DFT results

r2SCAN+rVV10 with HSE06 band edges run on Ba3P4(010) [Fdd2]/Ge(110) [Fd-3m] junction finished: valence offset (film less substrate) = -0.39 eV, conduction offset (film less substrate) = 0.01 eV